Calculated properties

## baddeleyite-type HfO₂, Br substituting for O (Br_O), on the O site with 3 Hf neighbours at a mean 2.08 Å, net spin 0 μB at charge +5 and 1 μB at charge +4
HISS results
remark: it has rearranged away from the named sites; a lower electronic state was found; one charge is never the lowest (negative U); an unsure charge correction; such values missed their lab check
relaxation energy (charge +5, from the geometry of charge +4): 2.41 eV
Huang Rhys factor (charge +5, from the geometry of charge +4): 36
effective phonon energy (charge +5, along the +5/+4 configuration coordinate): 65 meV
relaxation energy (charge +4, from the geometry of charge +5): 2.36 eV
Huang Rhys factor (charge +4, from the geometry of charge +5): 72
effective phonon energy (charge +4, along the +5/+4 configuration coordinate): 30 meV

## beta-Si3N4 (P63/m), N on Si's site, net spin 0 μB at charge -3 and 1 μB at charge -4, in a metastable form at charge -3
hybrid DFT (HSE06) results
remark: a lower electronic state was found; one charge is never the lowest (negative U); the same atoms are lower as another defect; an unsure charge correction; such values missed their lab check
relaxation energy (charge -3, from the geometry of charge -4): 1.39 eV

## Si, Se-Se pair (Se_Si–Se_Si), net spin 0 μB at charge +2 and 1 μB at charge +1
DFT (r2SCAN) results
remark: such values missed their lab check
relaxation energy (charge +2, from the geometry of charge +1): 0.02 eV
Huang Rhys factor (charge +2, from the geometry of charge +1): 0.95
effective phonon energy (charge +2, along the +2/+1 configuration coordinate): 23 meV
relaxation energy (charge +1, from the geometry of charge +2): 0.02 eV
Huang Rhys factor (charge +1, from the geometry of charge +2): 0.93
effective phonon energy (charge +1, along the +2/+1 configuration coordinate): 23 meV

## wurtzite GaN (P63mc), Hg on Ga's site, net spin 2 μB at charge +1 and 1 μB at charge 0
hybrid DFT (HSE06) results
remark: such values missed their lab check
relaxation energy (charge +1, from the geometry of charge 0): 0.33 eV
Huang Rhys factor (charge +1, from the geometry of charge 0): 12
effective phonon energy (charge +1, along the +1/0 configuration coordinate): 18 meV
relaxation energy (charge 0, from the geometry of charge +1): 0.42 eV
Huang Rhys factor (charge 0, from the geometry of charge +1): 14
effective phonon energy (charge 0, along the +1/0 configuration coordinate): 22 meV

## α-quartz SiO₂ (P3₂21), B substituting for Si (B_Si), net spin 2 μB at charge +1 and 1 μB at charge 0, in a metastable form at charge 0
DD-r²SCAN results
remark: the same atoms are lower as another defect; such values missed their lab check
relaxation energy (charge +1, from the geometry of charge 0): 1.58 eV
Huang Rhys factor (charge +1, from the geometry of charge 0): 32
effective phonon energy (charge +1, along the +1/0 configuration coordinate): 43 meV
relaxation energy (charge 0, from the geometry of charge +1): 2.17 eV
Huang Rhys factor (charge 0, from the geometry of charge +1): 53
effective phonon energy (charge 0, along the +1/0 configuration coordinate): 37 meV

## beta-Ga2O3 (C2/m), interstitial C, net spin 1 μB at charge +1 and 0 μB at charge 0, in a metastable form at charge +1
DFT (r2SCAN) results
remark: one charge is never the lowest (negative U); such values missed their lab check
relaxation energy (charge +1, from the geometry of charge 0): 1.09 eV
Huang Rhys factor (charge +1, from the geometry of charge 0): 26
effective phonon energy (charge +1, along the +1/0 configuration coordinate): 36 meV
relaxation energy (charge 0, from the geometry of charge +1): 1.16 eV
Huang Rhys factor (charge 0, from the geometry of charge +1): 25
effective phonon energy (charge 0, along the +1/0 configuration coordinate): 41 meV

## 4H-SiC (P63mc), interstitial Ta, net spin 0 μB at charge +3 and 1 μB at charge +2
DD-r²SCAN results
remark: such values missed their lab check
relaxation energy (charge +3, from the geometry of charge +2): 0.43 eV
Huang Rhys factor (charge +3, from the geometry of charge +2): 13
effective phonon energy (charge +3, along the +3/+2 configuration coordinate): 28 meV
relaxation energy (charge +2, from the geometry of charge +3): 0.47 eV
Huang Rhys factor (charge +2, from the geometry of charge +3): 14
effective phonon energy (charge +2, along the +3/+2 configuration coordinate): 29 meV

## InGaZnO₄ (P2/m), Sn-vacancy pair (Sn_In–V_O), with its cations ordered, on the In site with 6 O neighbours at a mean 2.19 Å and the O site with 3 In + 1 Zn neighbours at a mean 2.12 Å, net spin 1 μB at charge +2 and 0 μB at charge +1
DD-r²SCAN results
remark: one charge is never the lowest (negative U); the pair isn't bound at some charges; such values missed their lab check
relaxation energy (charge +2, from the geometry of charge +1): 1.11 eV
Huang Rhys factor (charge +2, from the geometry of charge +1): 41
effective phonon energy (charge +2, along the +2/+1 configuration coordinate): 23 meV
relaxation energy (charge +1, from the geometry of charge +2): 0.98 eV
Huang Rhys factor (charge +1, from the geometry of charge +2): 35
effective phonon energy (charge +1, along the +2/+1 configuration coordinate): 23 meV

## diamond (C), lattice vacancy (V_C), net spin 2 μB at charge 0 and 3 μB at charge -1, in a metastable form at charge 0
DD-r²SCAN results
remark: such values missed their lab check
relaxation energy (charge 0, from the geometry of charge -1): 0.12 eV
Huang Rhys factor (charge 0, from the geometry of charge -1): 1.4
effective phonon energy (charge 0, along the 0/-1 configuration coordinate): 81 meV
relaxation energy (charge -1, from the geometry of charge 0): 0.11 eV
Huang Rhys factor (charge -1, from the geometry of charge 0): 1.4
effective phonon energy (charge -1, along the 0/-1 configuration coordinate): 78 meV

## zinc-blende Si₀.₅Ge₀.₅ (F4̄3m), Co substituting for Si (Co_Si), an ordered alloy, net spin 2 μB at charge -1 and 3 μB at charge -2
DFT (r2SCAN) results
remark: such values missed their lab check
relaxation energy (charge -1, from the geometry of charge -2): 0.06 eV
Huang Rhys factor (charge -1, from the geometry of charge -2): 4.5
effective phonon energy (charge -1, along the -1/-2 configuration coordinate): 13 meV
relaxation energy (charge -2, from the geometry of charge -1): 0.08 eV
Huang Rhys factor (charge -2, from the geometry of charge -1): 5.4
effective phonon energy (charge -2, along the -1/-2 configuration coordinate): 14 meV

## bixbyite In₂O₃, vacancy-H pair (V_O–Hᵢ), net spin 0 μB at charge +3 and 1 μB at charge +2
hybrid DFT (HSE06) results
remark: one charge is never the lowest (negative U); the pair isn't bound at some charges; from an extrapolated curve; such values missed their lab check
relaxation energy (charge +2, from the geometry of charge +3): 0.35 eV
Huang Rhys factor (charge +2, from the geometry of charge +3): 12

## α-Al₂O₃, Fe substituting for Al (Fe_Al), net spin 4 μB at charge -1 and 3 μB at charge -2
DD-r²SCAN results
remark: such values missed their lab check
relaxation energy (charge -1, from the geometry of charge -2): 1.24 eV
Huang Rhys factor (charge -1, from the geometry of charge -2): 19
effective phonon energy (charge -1, along the -1/-2 configuration coordinate): 56 meV
relaxation energy (charge -2, from the geometry of charge -1): 1.21 eV
Huang Rhys factor (charge -2, from the geometry of charge -1): 19
effective phonon energy (charge -2, along the -1/-2 configuration coordinate): 53 meV

## AlN, Zr substituting for Al (Zr_Al), net spin 0 μB at charge +1 and 1 μB at charge 0
DD-r²SCAN results
remark: such values missed their lab check
relaxation energy (charge +1, from the geometry of charge 0): 0.85 eV
Huang Rhys factor (charge +1, from the geometry of charge 0): 16
effective phonon energy (charge +1, along the +1/0 configuration coordinate): 44 meV
relaxation energy (charge 0, from the geometry of charge +1): 0.82 eV
Huang Rhys factor (charge 0, from the geometry of charge +1): 17
effective phonon energy (charge 0, along the +1/0 configuration coordinate): 42 meV

## Ge, substitutional Os impurity (Os_Ge), net spin 0 μB at charge 0 and 1 μB at charge -1
DFT (r2SCAN) results
remark: one charge would lose its carrier to a band; depends on the cell's size; such values missed their lab check
relaxation energy (charge 0, from the geometry of charge -1): 0.01 eV
Huang Rhys factor (charge 0, from the geometry of charge -1): 0.53
effective phonon energy (charge 0, along the 0/-1 configuration coordinate): 20 meV
relaxation energy (charge -1, from the geometry of charge 0): 0.01 eV
Huang Rhys factor (charge -1, from the geometry of charge 0): 0.49
effective phonon energy (charge -1, along the 0/-1 configuration coordinate): 19 meV

## monoclinic ZrO₂, Mo substituting for Zr (Mo_Zr), net spin 2 μB at charge 0 and 3 μB at charge -1
HISS results
remark: such values missed their lab check
relaxation energy (charge 0, from the geometry of charge -1): 1.35 eV
Huang Rhys factor (charge 0, from the geometry of charge -1): 30
effective phonon energy (charge 0, along the 0/-1 configuration coordinate): 40 meV
relaxation energy (charge -1, from the geometry of charge 0): 1.52 eV
Huang Rhys factor (charge -1, from the geometry of charge 0): 41
effective phonon energy (charge -1, along the 0/-1 configuration coordinate): 33 meV